compound	symmetry	system	theory	remark	result
reaction Rh(acac)(cod)* + O* → Rh(cyclo[CH2CH2CHCHCH2CHCHCH])(acac)* + OH* on Rh(211)	-	acac: acetylacetonate, cod: 1,5-cyclooctadiene	r²SCAN+rVV10//rev-vdW-DF2	this method puts whole depositions too far uphill; the slab's lower magnetic state isn't used	reaction energy (each species adsorbed separately) -1.58 eV
bilayer of α-In2Se3-type In2S3 (fourfold side down) on α-In2Se3-type In2S3 (fourfold side up) sliding from AcBbA BaAcB to AcBbA CbBaC stacking	-	sites lettered from the bottom, anions in capitals	r²SCAN+rVV10	not checked against measurements	magnitude of the electrostatic potential step across a lone α-In2Se3-type In2S3 layer on this lattice 1.64 V
Si(111) covered by 1 ML H (one per top Si atom)	-	etch step (*Si)GeBr3 + H(g) → *Si• + GeHBr3(g) (H• breaking the last Ge-Si back bond, from the Ge side), 1.15 nm² cell	HSE06-D3(BJ)//r²SCAN+rVV10	this method missed its lab check on barriers; its electronic state is in doubt; semilocal DFT tends to lower or remove radicals' barriers; the saddle covers only a later part of the step; the saddle covers only part of the step	reverse barrier (from the adsorbed products) 0.81 eV
CN/PtSi(011), Si-terminated (axes b < a < c)	-	1.58 nm² cell	r²SCAN+rVV10//rev-vdW-DF2	not checked against measurements; the surface itself rearranges; at best metastable in rev-vdW-DF2; a forced packing, past saturation	mean formation energy per adsorbate (10.8 per nm², against CH4(g), NH3(g) and H2(g)) 3.40 eV
polar Pca2₁ phase of HfO2 with 3.12 cat.% Sc and 3.12 cat.% Ta	-	stress-free, one quasi-random Hf30ScTaO64 cell, uniform polarization reversal with the polar and spacer layers swapping roles	HSE06 on r²SCAN+rVV10 geometries	not checked against measurements; may be too low, as this method's own top may lie elsewhere	switching barrier 42.0 meV per formula unit
metathesis reaction MoBr4 + AlH3 → MoHBr3 + AlH2Br in the gas phase	-	-	transition-state theory with Eckart tunneling on PW6B95-D3(BJ)//ωB97X-D3(BJ)	not checked against measurements; in ωB97M-V at 300 °C it's limited by collisions, so only an upper bound; part of the path wasn't followed, so the barrier may be higher; overstated, as the saddle lies below the reactants	log10 of the rate constant in cm³ molecule⁻¹ s⁻¹ (100 °C, high-pressure limit) -9.4; log10 of the rate constant in cm³ molecule⁻¹ s⁻¹ (200 °C, high-pressure limit) -9.3; log10 of the rate constant in cm³ molecule⁻¹ s⁻¹ (300 °C, high-pressure limit) -9.3; log10 of the rate constant in cm³ molecule⁻¹ s⁻¹ (400 °C, high-pressure limit) -9.3
amorphous In-Ga-Zn oxide (In:Ga:Zn = 1:3:6)	-	O vacancy (charge +1; the missing O was bonded to 2 Ga and 2 Zn; nearest metals Ga at 1.9 Å, Zn at 2.4 Å, Zn at 2.4 Å, Ga at 2.7 Å and Ga at 3.5 Å)	hybrid DFT (HSE06)	not checked against measurements; a learned potential made the glass	energy relative to the mean of the two neighbouring charge states (positive if this form is never stable) 0.93 eV
unsupported 8-cation-layer (010) slab cleaved from ferroelectric o-HfO2 (Pca21)	-	polar axis c, with 2 H2O taken up on each face per 26 Å² cell	r²SCAN+rVV10	not checked against measurements	polar displacement in the film's middle as a share of the bulk's (along the bulk's direction) 104 %; polar displacement of the cations relative to the anions in the film's middle (in-plane magnitude) 0.299 Å; polar displacement of the cations relative to the anions in the film's middle (out-of-plane magnitude) 0.000 Å
glassy InGaZnO4	-	In atom (bonded to 4 O; to 5 O without the defect; 2.46 Å from the defect) at an O vacancy (charge +2; the missing O was bonded to 2 In and 1 Ga; nearest metals Ga at 2.1 Å, In at 2.5 Å, In at 2.5 Å, Ga at 2.6 Å and Ga at 3.3 Å)	DFT (r2SCAN)	such values missed their lab check, which had only other elements; a learned potential made the glass	quadrupole coupling C_Q of ¹¹⁵In -173 MHz; field-gradient asymmetry η 0.27
MgCl2(10-14)	-	ligand transfer Cl* + Al(CH3)3 → CH3* + AlCl(CH3)2, which hands CH3 to a top Mg atom (originally bonded to 5 Cl), 1.56 nm² cell	r²SCAN+rVV10	-	zero-point correction to the adsorption energy before reaction 0.08 eV; zero-point correction to the reaction energy (from the separated reactants to the separated products) 0.00 eV
Hf0.5Zr0.5O2-on-SiO2 dielectric stack on the (001) surface of silicon	-	mean line of the regular O atoms inside the amorphous SiO2 on the channel's lower face in a stack	r²SCAN ΔSCF on HSE06 geometries	one small model of the interface; includes this model's interface dipole	core-level O 1s binding energy (from the valence band maximum of Si, calibrated to one measured line) 532.28 eV
CO2 adsorbed on Si-terminated NiSi2(111)	-	-	rev-vdW-DF2	-	zero-point energy change on adsorption -0.01 eV; net Bader charge on the adsorbate -2.11 e; work function change on adsorption (one adsorbate per 1.15 nm²) 0.34 eV; highest harmonic wavenumber of the adsorbate 995 cm-1
clean Ga-adatom GaN(000-1)-(2×2) surface	-	reaction Al(CH3)3(g) → Al(CH3)2* + CH3* (dissociative adsorption; Al(CH3)2 goes to the N rest atom and CH3 to the Ga adatom) at an adatom and the nearest rest atom (bare Ga and bare N), 1.05 nm² cell	r²SCAN+rVV10	-	Al-N distance at the transition state (a bond that the reaction forms) 1.93 Å; C-Ga distance at the transition state (a bond that the reaction forms) 2.38 Å; Al-C distance at the transition state (a bond that the reaction breaks) 2.09 Å; lower bound on the transition state's imaginary frequency 157 cm-1
the gas-phase dissociative ionization e⁻ + HNCO → CO + NH⁺ + 2 e⁻	-	parent molecule: isocyanic acid	B2GP-PLYP-D3(BJ)//ωB97X-D3(BJ)	this method's mean absolute error is over its lab check's limit; a ground state's spin is unsure	thermochemical threshold energy at 0 K 17.32 eV
Al	#225	(3 1 0) surface plane, 15.8 Å slab, relaxed in the 1×1 cell, cut between atomic planes 0.63 Å apart, for the Al atom 2.44 Å below the outermost atom	DFT (r2SCAN)	-	outward displacement from the bulk site -0.04 Å; lateral displacement from the bulk site 0.03 Å; Bader charge -0.05 e; shortest Al-Al distance 2.736 Å
Ti(CH3)2Cp2 adsorbed on Si-terminated C49-TiSi2(021) (axes a < c < b)	-	-	optB88-vdW//rev-vdW-DF2	the same calculation in rev-vdW-DF2 missed its lab check on binding energies	harmonic free energy of adsorption at 10 Pa (200 °C) 0.12 eV; harmonic free energy of adsorption at 10 Pa (300 °C) 0.40 eV; harmonic free energy of adsorption at 10 Pa (400 °C) 0.69 eV